Simulation summary

According to RPBE//r²SCAN+rVV10, the removal of one surface atom as H2O(g) on α-cristobalite SiO2(101) with 4.9 single silanols per nm², after adsorbing 1.2 HCl per nm² (1.63 nm² cell) (remark: not checked against measurements; an upper bound) has a removal energy (at the easiest site found, with any ligands taken from the surface) of 0.37 eV.

According to rev-vdW-DF2//r²SCAN+rVV10, the removal of one surface atom as YCl3(g) on hydroxylated bixbyite Y2O3(111), with 3.1 bridging OH per nm², after replacing 3.1 OH per nm² by Cl (A = 1.94 nm² per surface cell) (remark: not checked against measurements; an upper bound) has a removal energy (at the easiest site found, with any ligands taken from the surface) of 8.08 eV.

According to RPBE//r²SCAN+rVV10, the removal of one surface atom as PtCl2(g) on initially bare Pt(111), after adsorbing 5.0 Cl per nm² (0.80 nm² cell) (remark: not checked against measurements; an upper bound) has a removal energy (at the easiest site found, with any ligands taken from the surface) of 2.25 eV.

According to r²SCAN+rVV10, the removal of one surface atom as Ti(g) on initially bare (100) surface of TiN after N→O exchange of 11.2 per nm² (A = 0.71 nm² per surface cell) (remark: not checked against measurements; an upper bound; r2SCAN+rVV10's magnetism here may be an artefact; the slab may be too thin) has a removal energy (at the easiest site found, with any ligands taken from the surface) of 4.92 eV.

According to rev-vdW-DF2//r²SCAN+rVV10, the removal of one surface atom as CuCl2(g) on Cu(100) surface carrying 11.8 adsorbed chlorine atoms per nm², with no termination before adsorption (A = 1.01 nm² per surface cell) (remark: not checked against measurements; a rebuilt layer, which a real surface needn't reach; an upper bound) has a removal energy (at the easiest site found, with any ligands taken from the surface) of 1.81 eV.

According to rev-vdW-DF2//r²SCAN+rVV10, the removal of one surface atom as IrI3(g) on initially bare Ir(111), after adsorbing 7.9 I per nm² (0.76 nm² cell) (remark: not checked against measurements; an upper bound) has a removal energy (at the easiest site found, with any ligands taken from the surface) of 5.34 eV.

At the RPBE//r²SCAN+rVV10 level, the removal of one surface atom as SiCl2(g) on H-terminated Si(111) surface, one H atop each top Si atom, after Cl substitution of 7.8 H nm⁻² (A = 1.15 nm² per surface cell) (remark: not checked against measurements; an upper bound) shows a removal energy (at the easiest site found, with any ligands taken from the surface) of 4.12 eV.

According to r²SCAN+rVV10, the removal of one surface atom as SiO(g) on Si0.5Ge0.5(100)-(2×1), with one H on each dimer atom, after adsorbing 19.6 O per nm² (1.23 nm² cell) (remark: not checked against measurements; a rebuilt layer, which a real surface needn't reach; an upper bound; one random arrangement of the alloy) has a removal energy (at the easiest site found, with any ligands taken from the surface) of 4.80 eV.